At the HSE06@PBE level, Al$_2$AsP(11$\bar{2}$0) [P3m1] (5.9 Å slab) shows a calculated band gap of 1.79 eV. According to GGA-PBE, CrTi$_2$Si$_6$(001) [C222] (6.4 Å slab) (remark: doubtful) has a calculated band gap of 0.00 eV. According to SCAN, the (11-20) surface of GeSi5 [P3m1] (7.7 Å film, hydrogen-capped) has a calculated band gap of 1.47 eV. At the GGA-PBE level, PbCdTe2O6 [Pm] shows a calculated band gap of 1.79 eV.